Computed values

According to B2GP-PLYP-D3(BJ)//ωB97X-D3(BJ), the gas-phase dissociation La(NH2)(NEtMe)2 → La(NH2)(NEtMe) + NEtMe (remark: not checked against measurements) has an energy required to break the bond at T = 0 K of 3.50 eV.
According to ωB97M-V//ωB97X-D3(BJ), the gas-phase dissociation Si(OMe)3(acac) → Si(OMe)3 + acac (acac: acetylacetonato) (remark: not checked against measurements) has an energy required to break the bond at T = 0 K of 4.50 eV.